First-principles data

According to HSE06 (relaxed in HSE06), a-InGaZnO4 containing one V_O (cooling rate = 270 K/ps) (model 1 (168 atoms/cell)) (remark: a learned potential made the glass; not checked against measurements; the highest saddle's energy is only estimated; corrected for the glass's own relaxation) has a minimax barrier for long-range diffusion starting at the lowest-energy site, charge state +2 of 1.65 eV. According to r2SCAN+rVV10, a surface O atom (bonded to H and Si, and to In of the adsorbate; level with the adsorbate-free surface's top heavy atom) beside the adsorbed product of the step O-InMe2* + O3 → O-InMe(OOOMe)* (earlier: InMe3 binds at O-H and loses Me as CH4) on α-cristobalite SiO2(101) with 4.9 Q³ silanols/nm² (surface coverage 0.61 nm⁻²) (remark: the product may have lower forms) has an O-H bond distance of 0.97 Å, an O-Si bond distance of 1.66 Å and an O–In(ads) bond length of 2.40 Å.